Relaxed structures from a DFT study of P at the coincidence interface of Ir(111) with TiN(001)

They can include metastable forms and reference structures, such as a clean host or a free molecule. Learned potentials proposed many of the starting structures, and made any amorphous part.

A slab (Ir96N44PTi44), relaxed in r2SCAN with the first 38 atoms held:
185
Lattice="-2.7187 9.4178 0 -10.8748 0 0 0 0 32.82" pbc="T T F"
N -5.937 3.401 12.62
N -4.242 0.839 12.66
N -7.629 5.966 12.664
N -11.836 6.86 12.755
N -9.361 8.602 12.848
N -13.565 9.404 12.761
Ti -6.284 1.342 12.916
N -8.371 1.734 12.872
Ti -3.92 2.897 12.92
Ti -7.946 3.894 12.921
N -10.057 4.355 12.94
N -3.48 5.051 12.913
Ti -5.589 5.459 12.915
N -5.197 7.61 12.901
Ti -2.211 0.412 13.002
Ti -10.405 1.964 12.961
N -1.811 2.458 12.957
Ti -12.258 4.905 12.988
Ti -9.641 6.406 12.987
Ti -3.129 7.415 12.988
Ti -7.311 8.134 12.992
Ti -11.398 8.884 12.959
Ir -7.953 2.192 15.015
Ir -2.466 2.212 15.036
Ir -3.888 4.589 14.987
Ir -5.247 6.966 15.037
Ir -9.377 4.56 15.053
Ir -9.305 9.245 15.056
Ir -5.199 2.216 15.267
Ir -6.604 4.586 15.267
Ir -10.712 6.916 15.329
Ir -7.972 6.931 15.275
Ir -6.56 9.273 15.293
Ir -3.856 9.263 15.343
Ir -10.679 2.202 15.418
Ir -12.03 4.558 15.425
Ir -2.5 6.92 15.391
Ir -12.048 9.262 15.391
N -2.087 0.415 6.53
N -6.296 1.271 6.501
N -10.503 2.131 6.549
N -3.811 2.981 6.517
N -8.035 3.839 6.512
N -5.548 5.546 6.508
N -9.761 6.402 6.523
N -3.079 7.259 6.536
N -7.28 8.116 6.505
N -11.49 8.977 6.527
Ti -5.921 3.41 6.642
N -12.224 4.689 6.552
Ti -7.662 5.971 6.65
Ti -4.182 0.846 6.651
Ti -8.407 1.703 6.686
Ti -1.714 2.558 6.711
Ti -10.137 4.263 6.706
Ti -3.439 5.115 6.699
Ti -11.859 6.831 6.688
Ti -5.176 7.681 6.682
Ti -9.388 8.55 6.671
Ti -13.588 9.408 6.689
N -4.193 0.84 8.609
Ti -6.3 1.263 8.638
N -5.923 3.409 8.591
Ti -8.03 3.842 8.649
Ti -5.545 5.555 8.646
N -7.653 5.977 8.61
N -11.856 6.835 8.648
Ti -7.28 8.116 8.639
N -9.383 8.544 8.644
Ti -2.094 0.406 8.669
N -8.4 1.697 8.658
Ti -10.503 2.127 8.705
N -1.719 2.551 8.703
Ti -3.815 2.979 8.654
N -10.13 4.268 8.692
Ti -12.226 4.69 8.708
N -3.447 5.122 8.681
Ti -9.753 6.413 8.662
Ti -3.084 7.263 8.682
N -5.182 7.692 8.662
Ti -11.485 8.975 8.673
N -13.586 9.402 8.65
Ti -4.189 0.825 10.709
Ti -8.388 1.712 10.731
Ti -5.922 3.411 10.676
Ti -7.658 5.993 10.71
Ti -11.842 6.85 10.744
Ti -9.366 8.563 10.72
Ti -2.725 9.398 10.749
N -2.1 0.399 10.814
N -6.306 1.268 10.756
N -10.501 2.133 10.847
Ti -1.73 2.543 10.841
N -3.815 2.977 10.778
N -8.036 3.838 10.771
Ti -10.124 4.277 10.811
Ti -3.45 5.105 10.776
N -5.542 5.547 10.769
N -9.746 6.417 10.8
N -3.092 7.261 10.819
Ti -5.193 7.665 10.75
N -7.281 8.115 10.781
N -11.469 8.981 10.799
N -12.222 4.689 10.858
Ir -6.645 1.392 17.387
Ir -8.013 3.75 17.401
Ir -5.253 3.782 17.435
Ir -3.896 1.443 17.458
Ir -1.194 1.411 17.538
Ir -2.562 3.761 17.487
Ir -9.365 6.104 17.484
Ir -6.613 6.12 17.45
Ir -3.924 6.131 17.468
Ir -10.705 8.486 17.534
Ir -7.991 8.466 17.468
Ir -5.257 8.494 17.499
Ir -9.337 1.424 17.554
Ir -10.69 3.768 17.575
Ir -12.053 6.108 17.59
Ir -2.541 8.46 17.584
Ir -6.625 2.98 19.649
Ir -10.701 0.635 19.727
Ir -7.968 0.636 19.715
Ir -5.267 0.633 19.655
Ir -2.562 0.634 19.707
Ir -9.325 2.988 19.741
Ir -3.921 2.985 19.693
Ir -1.197 2.983 19.715
Ir -7.978 5.33 19.669
Ir -5.276 5.329 19.679
Ir -2.564 5.328 19.713
Ir -12.045 7.695 19.747
Ir -9.33 7.691 19.698
Ir -6.63 7.694 19.675
Ir -3.926 7.683 19.722
Ir -10.683 5.336 19.753
Ir -10.704 2.205 21.945
Ir -7.975 2.201 21.937
Ir -5.272 2.202 21.921
Ir -2.552 2.199 21.923
Ir -6.623 4.548 21.93
Ir -12.066 4.555 21.946
Ir -3.914 4.555 21.926
Ir -7.983 6.902 21.935
Ir -5.269 6.912 21.907
Ir -2.558 6.908 21.922
Ir -12.059 9.255 21.928
Ir -9.337 9.261 21.926
Ir -6.633 9.263 21.921
Ir -3.907 9.266 21.93
Ir -9.335 4.554 21.953
Ir -10.695 6.908 21.953
Ir -9.342 1.407 24.121
Ir -6.629 1.414 24.138
Ir -3.912 1.413 24.125
Ir -1.188 1.421 24.133
Ir -5.277 3.767 24.142
Ir -2.548 3.772 24.14
Ir -12.069 6.127 24.123
Ir -6.624 6.119 24.113
Ir -3.914 6.118 24.137
Ir -10.701 8.473 24.149
Ir -7.985 8.466 24.137
Ir -5.273 8.471 24.129
Ir -2.55 8.475 24.133
Ir -10.694 3.774 24.161
Ir -7.991 3.771 24.164
Ir -9.34 6.108 24.168
Ir -10.708 0.63 26.297
Ir -7.991 0.634 26.308
Ir -5.263 0.62 26.308
Ir -2.55 0.622 26.299
Ir -6.586 2.954 26.32
Ir -3.91 2.982 26.306
Ir -1.234 2.959 26.311
Ir -5.273 5.332 26.303
Ir -2.546 5.345 26.302
Ir -12.07 7.686 26.302
Ir -9.341 7.739 26.318
Ir -6.624 7.676 26.3
Ir -3.914 7.696 26.3
Ir -9.349 2.952 26.411
Ir -7.961 5.345 26.413
Ir -10.732 5.353 26.408
P -9.351 4.551 28.06

A slab (Ir95N44PTi44), relaxed in r2SCAN with the first 38 atoms held:
184
Lattice="-2.7187 9.4178 0 -10.8748 0 0 0 0 32.82" pbc="T T F"
N -5.937 3.401 12.62
N -4.242 0.839 12.66
N -7.629 5.966 12.664
N -11.836 6.86 12.755
N -9.361 8.602 12.848
N -13.565 9.404 12.761
Ti -6.284 1.342 12.916
N -8.371 1.734 12.872
Ti -3.92 2.897 12.92
Ti -7.946 3.894 12.921
N -10.057 4.355 12.94
N -3.48 5.051 12.913
Ti -5.589 5.459 12.915
N -5.197 7.61 12.901
Ti -2.211 0.412 13.002
Ti -10.405 1.964 12.961
N -1.811 2.458 12.957
Ti -12.258 4.905 12.988
Ti -9.641 6.406 12.987
Ti -3.129 7.415 12.988
Ti -7.311 8.134 12.992
Ti -11.398 8.884 12.959
Ir -7.953 2.192 15.015
Ir -2.466 2.212 15.036
Ir -3.888 4.589 14.987
Ir -5.247 6.966 15.037
Ir -9.377 4.56 15.053
Ir -9.305 9.245 15.056
Ir -5.199 2.216 15.267
Ir -6.604 4.586 15.267
Ir -10.712 6.916 15.329
Ir -7.972 6.931 15.275
Ir -6.56 9.273 15.293
Ir -3.856 9.263 15.343
Ir -10.679 2.202 15.418
Ir -12.03 4.558 15.425
Ir -2.5 6.92 15.391
Ir -12.048 9.262 15.391
N -2.087 0.415 6.53
N -6.296 1.271 6.502
N -10.503 2.131 6.549
N -3.811 2.981 6.518
N -8.036 3.839 6.513
N -5.548 5.546 6.509
N -9.761 6.403 6.523
N -3.08 7.259 6.537
N -7.281 8.116 6.506
N -11.49 8.977 6.527
Ti -5.921 3.411 6.643
N -12.224 4.69 6.553
Ti -4.182 0.846 6.652
Ti -8.407 1.704 6.687
Ti -1.714 2.558 6.711
Ti -10.138 4.264 6.707
Ti -3.44 5.114 6.699
Ti -7.663 5.971 6.651
Ti -11.859 6.831 6.688
Ti -5.176 7.681 6.683
Ti -9.388 8.55 6.672
Ti -13.588 9.408 6.689
N -4.193 0.84 8.61
Ti -6.3 1.263 8.638
N -5.923 3.409 8.592
Ti -8.03 3.842 8.65
Ti -5.545 5.555 8.647
N -7.653 5.977 8.611
N -11.856 6.835 8.649
Ti -7.28 8.116 8.639
N -9.383 8.544 8.644
Ti -2.094 0.406 8.669
N -8.401 1.698 8.658
Ti -10.503 2.127 8.705
N -1.719 2.551 8.704
Ti -3.815 2.979 8.655
N -10.131 4.268 8.693
Ti -12.227 4.691 8.708
N -3.447 5.122 8.682
Ti -9.753 6.413 8.663
Ti -3.084 7.263 8.683
N -5.182 7.692 8.663
Ti -11.484 8.975 8.673
N -13.586 9.402 8.651
Ti -4.189 0.824 10.709
Ti -8.389 1.711 10.732
Ti -5.922 3.411 10.676
Ti -7.658 5.993 10.711
Ti -11.842 6.849 10.745
Ti -9.366 8.563 10.72
Ti -2.725 9.399 10.75
N -2.1 0.4 10.814
N -6.306 1.268 10.757
N -10.501 2.133 10.847
Ti -1.73 2.543 10.841
N -3.815 2.977 10.778
N -8.037 3.838 10.771
Ti -10.124 4.277 10.81
Ti -3.45 5.106 10.776
N -5.542 5.548 10.769
N -9.746 6.417 10.8
N -3.092 7.261 10.819
Ti -5.193 7.665 10.751
N -7.281 8.116 10.782
N -11.47 8.981 10.799
N -12.222 4.69 10.859
Ir -6.642 1.394 17.386
Ir -8.01 3.751 17.402
Ir -5.248 3.782 17.433
Ir -6.607 6.123 17.446
Ir -3.893 1.445 17.457
Ir -1.191 1.412 17.537
Ir -2.559 3.761 17.488
Ir -9.362 6.105 17.481
Ir -3.916 6.13 17.484
Ir -10.7 8.488 17.532
Ir -7.989 8.467 17.47
Ir -5.257 8.495 17.494
Ir -9.333 1.425 17.553
Ir -10.687 3.77 17.574
Ir -12.05 6.111 17.593
Ir -2.536 8.461 17.579
Ir -10.696 0.636 19.726
Ir -7.964 0.639 19.714
Ir -5.265 0.636 19.655
Ir -2.559 0.634 19.707
Ir -9.321 2.987 19.743
Ir -6.621 2.981 19.65
Ir -3.917 2.988 19.69
Ir -1.192 2.982 19.715
Ir -7.974 5.333 19.666
Ir -5.273 5.335 19.683
Ir -2.559 5.333 19.72
Ir -12.045 7.701 19.749
Ir -9.326 7.693 19.698
Ir -6.622 7.699 19.673
Ir -3.923 7.69 19.714
Ir -10.676 5.338 19.75
Ir -10.699 2.209 21.945
Ir -7.969 2.206 21.939
Ir -5.268 2.207 21.922
Ir -2.545 2.203 21.923
Ir -12.07 4.562 21.925
Ir -9.327 4.556 21.944
Ir -6.608 4.555 21.91
Ir -3.908 4.552 21.933
Ir -7.976 6.901 21.931
Ir -5.267 6.912 21.923
Ir -2.543 6.905 21.942
Ir -12.054 9.263 21.929
Ir -9.331 9.264 21.925
Ir -6.627 9.269 21.92
Ir -3.902 9.263 21.924
Ir -10.689 6.906 21.952
Ir -9.336 1.399 24.141
Ir -6.628 1.414 24.148
Ir -3.908 1.417 24.128
Ir -1.177 1.417 24.144
Ir -5.276 3.773 24.133
Ir -2.54 3.773 24.126
Ir -12.062 6.123 24.141
Ir -9.332 6.118 24.142
Ir -6.616 6.123 24.123
Ir -3.909 6.115 24.141
Ir -10.696 8.472 24.136
Ir -7.977 8.477 24.135
Ir -5.264 8.482 24.123
Ir -2.542 8.477 24.118
Ir -7.994 3.749 24.189
Ir -10.682 3.752 24.173
P -9.321 3.364 26.24
Ir -10.721 0.598 26.3
Ir -7.955 0.604 26.307
Ir -5.26 0.625 26.316
Ir -2.545 0.62 26.311
Ir -6.558 2.953 26.327
Ir -3.905 2.99 26.311
Ir -1.258 2.971 26.312
Ir -2.535 5.337 26.305
Ir -10.71 5.366 26.329
Ir -7.966 5.398 26.331
Ir -5.274 5.352 26.305
Ir -12.072 7.716 26.305
Ir -9.344 7.711 26.323
Ir -6.605 7.701 26.304
Ir -3.9 7.723 26.302

A slab (Ir96N44PTi44), relaxed in r2SCAN with the first 38 atoms held:
185
Lattice="-2.7187 9.4178 0 -10.8748 0 0 0 0 32.82" pbc="T T F"
N -5.937 3.401 12.62
N -4.242 0.839 12.66
N -7.629 5.966 12.664
N -11.836 6.86 12.755
N -9.361 8.602 12.848
N -13.565 9.404 12.761
Ti -6.284 1.342 12.916
N -8.371 1.734 12.872
Ti -3.92 2.897 12.92
Ti -7.946 3.894 12.921
N -10.057 4.355 12.94
N -3.48 5.051 12.913
Ti -5.589 5.459 12.915
N -5.197 7.61 12.901
Ti -2.211 0.412 13.002
Ti -10.405 1.964 12.961
N -1.811 2.458 12.957
Ti -12.258 4.905 12.988
Ti -9.641 6.406 12.987
Ti -3.129 7.415 12.988
Ti -7.311 8.134 12.992
Ti -11.398 8.884 12.959
Ir -7.953 2.192 15.015
Ir -2.466 2.212 15.036
Ir -3.888 4.589 14.987
Ir -5.247 6.966 15.037
Ir -9.377 4.56 15.053
Ir -9.305 9.245 15.056
Ir -5.199 2.216 15.267
Ir -6.604 4.586 15.267
Ir -10.712 6.916 15.329
Ir -7.972 6.931 15.275
Ir -6.56 9.273 15.293
Ir -3.856 9.263 15.343
Ir -10.679 2.202 15.418
Ir -12.03 4.558 15.425
Ir -2.5 6.92 15.391
Ir -12.048 9.262 15.391
P -2.069 0.449 4.968
N -6.289 1.276 6.496
N -3.823 2.996 6.537
N -8.037 3.847 6.518
N -12.221 4.685 6.54
N -5.548 5.554 6.497
N -9.759 6.399 6.53
N -7.297 8.109 6.531
N -11.493 8.974 6.518
Ti -4.287 0.872 6.59
N -10.485 2.142 6.576
Ti -1.709 2.645 6.641
Ti -5.909 3.451 6.649
N -3.07 7.248 6.553
Ti -5.174 7.591 6.629
Ti -13.489 9.386 6.625
N -2.087 0.414 6.696
Ti -8.381 1.737 6.689
Ti -10.12 4.27 6.71
Ti -3.439 5.117 6.705
Ti -7.676 5.969 6.654
Ti -11.872 6.796 6.694
Ti -9.415 8.516 6.675
Ti -2.089 0.415 8.644
N -4.203 0.843 8.595
Ti -6.316 1.256 8.646
N -5.922 3.407 8.594
N -7.654 5.979 8.613
N -5.182 7.686 8.646
Ti -7.267 8.136 8.629
N -9.38 8.54 8.647
N -13.577 9.401 8.634
N -8.403 1.703 8.662
Ti -10.516 2.108 8.693
N -1.718 2.555 8.685
Ti -3.803 2.95 8.652
Ti -8.036 3.836 8.66
N -10.129 4.268 8.695
Ti -12.221 4.682 8.72
N -3.447 5.123 8.683
Ti -5.553 5.558 8.659
Ti -9.746 6.421 8.672
N -11.857 6.836 8.65
Ti -3.093 7.294 8.682
Ti -11.472 8.984 8.68
Ti -4.213 0.823 10.719
Ti -8.375 1.724 10.73
Ti -5.912 3.43 10.675
Ti -7.66 5.993 10.713
Ti -11.853 6.829 10.743
Ti -9.382 8.553 10.719
N -2.101 0.4 10.782
N -6.301 1.267 10.756
N -10.502 2.134 10.846
N -3.815 2.976 10.78
N -8.036 3.841 10.775
Ti -10.122 4.278 10.814
Ti -3.449 5.108 10.775
N -5.542 5.551 10.774
N -9.747 6.414 10.804
N -3.092 7.262 10.822
Ti -5.19 7.646 10.761
N -7.281 8.116 10.781
N -11.475 8.98 10.798
Ti -13.576 9.394 10.762
Ti -1.73 2.564 10.854
N -12.222 4.685 10.862
Ir -6.645 1.391 17.388
Ir -8.014 3.748 17.401
Ir -5.254 3.78 17.437
Ir -3.897 1.443 17.459
Ir -1.194 1.41 17.539
Ir -2.563 3.76 17.489
Ir -9.366 6.104 17.484
Ir -6.613 6.12 17.452
Ir -3.926 6.129 17.463
Ir -10.704 8.484 17.534
Ir -7.992 8.465 17.47
Ir -5.26 8.493 17.497
Ir -9.337 1.423 17.554
Ir -10.691 3.767 17.575
Ir -12.054 6.107 17.589
Ir -2.54 8.459 17.58
Ir -10.7 0.629 19.729
Ir -7.97 0.632 19.715
Ir -5.268 0.632 19.657
Ir -2.562 0.631 19.709
Ir -9.325 2.984 19.737
Ir -6.625 2.979 19.653
Ir -3.922 2.985 19.694
Ir -1.198 2.981 19.717
Ir -10.686 5.336 19.75
Ir -7.977 5.331 19.666
Ir -5.274 5.333 19.681
Ir -2.568 5.331 19.715
Ir -12.05 7.69 19.743
Ir -9.332 7.691 19.702
Ir -6.627 7.693 19.676
Ir -3.926 7.686 19.716
Ir -10.704 2.204 21.94
Ir -7.976 2.2 21.933
Ir -5.27 2.201 21.923
Ir -2.552 2.198 21.925
Ir -6.623 4.548 21.927
Ir -12.066 4.556 21.942
Ir -9.335 4.554 21.94
Ir -3.914 4.552 21.926
Ir -10.697 6.909 21.948
Ir -7.982 6.9 21.931
Ir -5.274 6.906 21.921
Ir -2.547 6.903 21.937
Ir -12.06 9.267 21.941
Ir -9.335 9.261 21.927
Ir -6.631 9.264 21.922
Ir -3.908 9.259 21.93
Ir -9.342 1.413 24.144
Ir -6.624 1.41 24.139
Ir -3.913 1.411 24.134
Ir -1.193 1.413 24.134
Ir -10.704 3.767 24.143
Ir -7.981 3.765 24.147
Ir -5.27 3.763 24.143
Ir -2.554 3.766 24.14
Ir -12.065 6.122 24.147
Ir -9.34 6.12 24.149
Ir -6.627 6.117 24.136
Ir -3.914 6.12 24.139
Ir -10.7 8.478 24.145
Ir -7.985 8.473 24.136
Ir -5.273 8.474 24.133
Ir -2.55 8.476 24.135
Ir -10.709 0.627 26.307
Ir -7.985 0.627 26.315
Ir -5.269 0.62 26.312
Ir -2.551 0.627 26.306
Ir -9.346 2.981 26.315
Ir -6.628 2.976 26.318
Ir -3.912 2.977 26.31
Ir -1.193 2.981 26.308
Ir -10.707 5.335 26.312
Ir -7.986 5.333 26.317
Ir -5.269 5.331 26.311
Ir -2.551 5.337 26.311
Ir -12.068 7.691 26.309
Ir -9.343 7.69 26.316
Ir -6.628 7.684 26.309
Ir -3.912 7.693 26.306
